| Formula | Case | Functional | Remark | Conduction band minimum below the vacuum level [eV] |
|---|---|---|---|---|
| Sn2SSe | 2D sheet, constrained to the Ge2SSe lattice | PBE0@PBE | - | 2.6 |
| ZrSnS4 | sheet, +3% uniaxial strain in its plane, at right angles to a shortest lattice vector, other dimensions held | PBEsol | - | 6.3 |
| HfPtS2Se2 | sheet | PBE | - | 4.9 |
| HgZnBr4 | 2D sheet | PBEsol | - | 4.7 |
| Sb2Se2Te | 2D sheet | revPBE+SOC | doubtful | 4.7 |
| W2S3Se | 2D sheet, uniaxially strained by -1.5% along a shortest lattice vector | LDA | doubtful | 3.7 |
| In3Al2GaSe6 | 2D sheet, uniaxially strained by +1.5% along a shortest lattice vector | PBE | doubtful | 4.6 |
| ScSbSeSTe | 2D sheet, -1% equibiaxial in-plane strain | PBE | doubtful | 4.7 |
| CdPb5O6 | 2D sheet, +0.5% in-plane uniaxial strain perpendicular to the shortest lattice vector | PW91 | doubtful | 2.3 |
| GeTaVS6 | 2D sheet, +6% in-plane uniaxial strain perpendicular to the shortest lattice vector | PBE | - | 5.6 |
| Mo3S5Te | 2D sheet, +0.5% equibiaxial in-plane strain | PBEsol | doubtful | 3.7 |
| In3GaTe4 | 2D sheet, +3% equibiaxial in-plane strain | BLYP | - | 4.2 |
| HfZrSiGeTe8 | 2D sheet | r²SCAN | doubtful | 4.0 |
| V2MoO8 | sheet, +1% uniaxial strain along a shortest lattice vector | LDA | doubtful | 7.5 |
| PbO (lead(II) oxide) | 2D sheet | PBE | - | 2.0 |
| In3SbSe6 | 2D sheet, constrained to the Bi3SbSe6 lattice | HSE03 | doubtful | 5.1 |
| PbSe | sheet, +0.5% uniaxial strain in its plane, at right angles to a shortest lattice vector | PBEsol | - | 3.3 |
| Bi2ScIn3Sb2Te12 | sheet | RPBE | doubtful | 4.9 |
| GeSe (germanium selenide) | 2D sheet | PBE | - | 3.6 |
| WTe2 | sheet | r²SCAN | - | 3.7 |
| CdPb3O4 | 2D sheet, +2.4% equibiaxial in-plane strain | rev-vdW-DF2 | doubtful | 3.0 |
| Ga2SeS | sheet, +1% biaxial strain in its plane | RPBE | doubtful | 4.2 |
| BiSbS3 | sheet | PBE0@PBE | doubtful | 4.9 |
| HfW2S3Se3 | 2D sheet, +0.5% equibiaxial in-plane strain | PBE | - | 5.3 |
| HfSe2 | sheet, on the lattice of HfS2 | HSE03 | - | 5.0 |
| WMoTe4 | 2D sheet | r²SCAN | - | 3.8 |
| FeGaO2Br2 | 2D sheet | HSE06 | doubtful | 4.9 |
| SnMgO2 | sheet, +1% biaxial strain in its plane | PBE | - | 2.8 |
| CrCl3 (chromium(III) chloride) | 2D sheet, -1.5% equibiaxial in-plane strain | HSE06 | - | 4.3 |
| WMoO6 | 2D sheet | PBEsol | doubtful | 8.7 |
| InS | sheet | HSEsol | - | 4.2 |
| BiSbSeTe2 | 2D sheet | WC | - | 3.8 |